amorphous InGaZnO4 (cooled at 3 K/ps), O atom (bonded to 2 In and 2 Zn; 3.53 Å from the defect) at an O vacancy holding one H (charge +1; as H on metal; the missing O was bonded to 3 In; nearest metals In at 1.9 Å, In at 2.2 Å, In at 2.3 Å, Ga at 2.9 Å and Ga at 3.5 Å)
functional: r²SCAN
remark: not checked against measurements; a learned potential made the glass; without the cell's charged background, about 0.2 eV higher per unit of positive charge; with the core hole its sign may differ
initial-state O 1s core-level binding energy shift relative to the O average in the defect-free film: 0.47 eV
initial-state O 1s core-level binding energy shift relative to the same atom in the defect-free structure: 0.10 eV